Simulation summary

Within SevenNet-l3i5 (machine-learned potential), tetragonal PdRuZr4 (P4/mmm) (remark: doubtful: it relaxed to a cell whose proportions differ from the given one's by over 8%) is found to have a min. optical phonon freq. at Γ (imag. as negative) of 57.07 cm⁻¹.
Within DFT-HSE06, MgCd2S2Se (Imm2) (at 1 GPa) is found to have a min. optical phonon freq. at Γ (imag. as negative) of 51.79 cm⁻¹.
Within DFT-PBEsol, monoclinic ordered PbS0.25Se0.5Te0.25 (P2/m) (+0.8% (001) biaxial strain) is found to have a min. optical phonon freq. at Γ (imag. as negative) of -29.91 cm⁻¹.
Within DFT-r2SCAN, trigonal Hf2NaN3 (P-3m1) is found to have a min. optical phonon freq. at Γ (imag. as negative) of 68.83 cm⁻¹.
Within DFT-r2SCAN, tetragonal GaAg8 (I4/mmm) is found to have a min. optical phonon freq. at Γ (imag. as negative) of 80.29 cm⁻¹.
rhombohedral Ge2MnSe4 (R-3m) (at 3 GPa) was studied in rVV10, where its min. optical phonon freq. at Γ (imag. as negative) equals 41.43 cm⁻¹.
In4AlP5 (R3m) was studied in DFT-PBEsol, where its min. optical phonon freq. at Γ (imag. as negative) equals 39.42 cm⁻¹.
VSi (P213) was studied in MACE-MPA-0 (machine-learned potential), where its min. optical phonon freq. at Γ (imag. as negative) equals 137.9 cm⁻¹.
3R-WS2 (R3m) (+2.4% shear strain between [11-20] and [1-100]) was studied in PET-OMat-S+D3(BJ) (machine-learned potential), where its min. optical phonon freq. at Γ (imag. as negative) equals 291.1 cm⁻¹.
Within DFT-r2SCAN, tetragonal Ga2Fe4VTa (I4/mmm) is found to have a min. optical phonon freq. at Γ (imag. as negative) of 128.1 cm⁻¹.
Within PET-MAD-S 1.6 (machine-learned potential), monoclinic BiLaLi2Te4 (P2/m) is found to have a min. optical phonon freq. at Γ (imag. as negative) of -29.50 cm⁻¹.
monoclinic InAl2Y3N6 (C2/m) (keeping the Y3Sc2InN6 lattice) was studied in DFT-PBEsol, where its min. optical phonon freq. at Γ (imag. as negative) equals -306.1 cm⁻¹, its average high-frequency dielectric constant equals 8.871 and its direction-averaged n(0) equals 2.978.